DFT results

[r2SCAN meta-GGA] ZrNb2C3 [P-3m1]: magnetic moment per atom = 0.00 μB/atom